r2SCAN meta-GGA run on double perovskite strontium yttrium niobate finished: first-order pressure coefficient of the electronic gap = 15.7 meV/GPa, calculated bandgap volume deformation potential αV = -2.33 eV, calculated aV (lowest direct gap) = -2.76 eV, bulk modulus −V(∂P/∂V) = 148 GPa
r²SCAN+U run on lithium manganese hydroxysulfate in P21/c, No. 14 finished: first-order pressure coefficient of the electronic gap = 33.4 meV/GPa, calculated bandgap volume deformation potential αV = -1.49 eV, calculated aV (lowest direct gap) = -1.93 eV, logarithmic volume derivative of the magnetic moment = 0.03, bulk modulus −V(∂P/∂V) = 44.7 GPa
r2SCAN meta-GGA run on potassium orthogermanate in P-1, No. 2 finished: first-order pressure coefficient of the electronic gap = 109 meV/GPa, calculated bandgap volume deformation potential αV = -4.33 eV, calculated aV (lowest direct gap) = -4.73 eV, bulk modulus −V(∂P/∂V) = 39.6 GPa
r²SCAN+rVV10 run on titanium tetrafluoride in P21/c, No. 14 finished: first-order pressure coefficient of the electronic gap = -21.7 meV/GPa, calculated bandgap volume deformation potential αV = 0.53 eV, calculated aV (lowest direct gap) = 0.63 eV, bulk modulus −V(∂P/∂V) = 24.5 GPa